When Pt2Ni2CuRu3 (Fmmm) is calculated with r2SCAN meta-GGA, the average distance from Ru to its 12 nearest neighbors is 2.645 Å. When Ta2Co3Ru3 (Fmmm) is calculated with r2SCAN meta-GGA, the average distance from Ru to its 12 nearest neighbors is 2.652 Å.